crystal & space group & theory & result \\
\hline
CsTlInCl$_3$ & C2/m & r2SCAN+rVV10 shifted to the HSE06 gap & refractive index at 589 nm for light polarized along b 2.16; index of refraction at 589 nm for light polarized perpendicular to the ab-plane 2.25; n$_a$(589 nm) 2.32 \\
GaCr3TiSe8 & R3m & r2SCAN shifted to the HSE06 gap & n$_o$(589 nm) 4.16; index of refraction for c-polarized light (589 nm) 3.58 \\
ordered RbNa$_{0.5}$Li$_{0.5}$S & Ibam & r2SCAN+rVV10 shifted to the HSE06 gap & n$_a$(589 nm) 1.94; refractive index at 589 nm for light polarized along b 1.96; index of refraction for c-polarized light (589 nm) 1.94 \\
MgAl$_2$Se$_4$ & R-3m & r2SCAN+rVV10 shifted to the HSE06 gap & n$_o$(589 nm) 2.45; index of refraction for c-polarized light (589 nm) 2.53 \\
K$_2$SrBr$_2$Cl$_2$ & C2/m & r2SCAN+rVV10 shifted to the HSE06 gap & refractive index for 589 nm light polarised at an angle of 3° to the a-axis 1.68; refractive index at 589 nm for light polarized along b 1.68; refractive index at 589 nm for light polarized nearly perpendicular to the ab plane 1.71 \\
C10H7F3N2O2S & P-1 & r2SCAN+rVV10 shifted to the HSE06 gap & refractive index for 589 nm light polarised at an angle of 7° to the a-axis 1.57; refractive index at 589 nm in a direction 48° from the b axis 1.87; n(589 nm) at 26° from c 2.19 \\
Na$_2$Er$_2$O(BO$_3$)$_2$ & P2$_1$/c & r2SCAN shifted to the HSE06 gap & refractive index for 589 nm light polarised at an angle of 59° to the a-axis 1.74; refractive index at 589 nm for light polarized along b 1.75; n(589 nm) at 31° from c 1.77 \\
TlLuTe2 & R-3m & r2SCAN+rVV10 shifted to the HSE06 gap & n$_o$(589 nm) 3.37; index of refraction for c-polarized light (589 nm) 3.47 \\